DFT results

Formula & Symmetry & Case & Functional & Remark & Result & experiment \\
\hline
Cu2 Ga1 In1 O4 & No. 164 & (10$\bar{1}$0) face, thickness t = 5.4 Å & GGA-PBEsol & - & average nearest-neighbor distance 1.876 Å; z$_{max}$ − z$_{min}$ of the slab's atomic positions 4.824 Å; separation of the closest pair of atoms 1.824 Å & - \\
laitakarite (Bi$_{4}$Se$_{3}$) & - & neutral bismuth vacancy defect (next to 3 Bi and 3 Se), 28-atom supercell & PBE+D3(BJ) & - & average nearest-neighbor outward relaxation at the defect site -0.161 Å; maximum change in position of a host atom 0.307 Å & - \\
cubic palladium diselenide & - & (010) face, thickness t = 6.3 Å & MACE-MPA-0 (machine-learned potential) & - & surface energy per unit area 0.17 J/m^2 & - \\
HfTe2 & P-3m1 & Ti substituting for Hf, 1 in 9 & PBE+D3(BJ) & - & substitution energy E$_{sub}$ 0.47 eV & - \\
barium monosulfide & No. 194 & (11$\bar{2}$0) face, thickness t = 6.6 Å & WC & - & E$_{vac}$ − E$_{CBM}$ 2.02 eV & BaS (cubic, Fm-3m): electron affinity 0.84 eV (800 K) \\
B1 silver monochloride & - & (001) face, thickness t = 13.6 Å & HSE03 & - & theoretical E$_{g}$ (direct) 3.699 eV & bulk AgCl (Fm-3m): smallest direct gap 5.15 eV \\
dicopper tin trisulfide & No. 9 & (010) face, thickness t = 16.9 Å & HSEsol & - & theoretical E$_{g}$ (direct) 0.783 eV & - \\
ilmenite-type MgSnO3 & R-3 & (0001) surface, 9.5 Å film & rigid-ion Morse (force field) & - & surface energy per unit area 0.99 J/m^2 & - \\
Al1 Cu1 & - & (11$\bar{2}$0) surface slab, ~8 Å thick ({110} of the parent cubic lattice), outermost Cu replaced by Ag & GGA-PBEsol & doubtful & mean density of states in a window of roughly ±0.2 eV centred on E$_{F}$ 0.467 states/eV per atom & - \\
Cd1 Cu8 Mg3 & No. 115 & - & GGA-PBEsol & - & mean density of states in a window of roughly ±0.4 eV centred on E$_{F}$ 0.374 states/eV per atom & - \\
Mo1 S2 Se2 W1 & No. 8 & neutral sulfur on the tungsten site, pure-element reservoirs, 36-atom supercell & r2SCAN+D3(BJ) & - & E$_{f}$ 6.33 eV & - \\
O4 Ta1 Ti1 & No. 109 & (110) face, thickness t = 7.1 Å & PET-OMat-S (machine-learned potential) & - & surface energy per unit area 0.84 J/m^2 & - \\
Cu1 O2 Sn1 & No. 107 & - & GGA-PBEsol & - & magnetization M 0.00 Bohr magnetons per atom & - \\
γ-Ir$_{2}$Zn$_{11}$ & - & ruthenium incorporated on the iridium sublattice, 1/4 substitution & LAK & doubtful & mean density of states in a window of roughly ±0.4 eV centred on E$_{F}$ 0.359 states/eV per atom & - \\
Mg3Zn5S4Se4 & Pm & - & HSE06@PBE & - & theoretical largest energy gap near the Fermi level 2.938 eV; theoretical energy of the lowest unoccupied state relative to the highest occupied state 2.938 eV & - \\
W2TaMoSe8 & - & sheet & GGA-PBE & - & E$_{form}$ -0.63 eV/atom & - \\